Computed values

- WAlO4 in Cmmm, Si substituting for O (next to 1 Al and 2 W), 12.5% Si: r2SCAN+SOC (remark: doubtful: the average over energy may be far from the value at the Fermi level itself, and can even change the other way) density of states within about 0.4 eV of the Fermi level 0.231 states/eV per atom
- zinc vanadium oxide ZnV$_{2}$O$_{4}$ in Fd-3m, Pt-on-vanadium substitution (Pt$_{\mathrm{V}}$), 1 in 8: GGA-PBEsol (remark: not the ground state) density of states within about 0.4 eV of the Fermi level 0.611 states/eV per atom, spin polarisation near the Fermi level 59.23 %, net spin moment of the cell 13.39 μB, largest spin moment on one atom 1.556 μB